DFT results

orthorhombic PtRh2Mo in Pmm2 (+2.25% uniaxial strain along [010]) was studied in MACE-MPA-0 (machine-learned potential), where its strain energy Es equals 7.721 meV atom⁻¹ and its axial stress under uniaxial loading (tensile positive) equals 7.437 GPa.
hexagonal YTeF in P63/mmc (+2.4% uniaxial strain along [11-20]) was studied in r2SCAN, where its strain energy Es equals 3.154 meV atom⁻¹ and its axial stress under uniaxial loading (tensile positive) equals 1.766 GPa.
tetragonal Cr4BC in I422 (+1.6% biaxial strain in the (001) plane) was studied in MACE-MPA-0 (machine-learned potential), where its strain energy Es equals 9.688 meV atom⁻¹ and its direction-averaged in-plane stress σip (positive for tension) equals 10.63 GPa.
Within PBEsol, tetragonal tantalum arsenide (TaAs) in I41md (+2% uniaxial strain along [100]) is found to have a strain energy Es of 3.704 meV atom⁻¹ and an axial stress under uniaxial loading (tensile positive) of 3.682 GPa.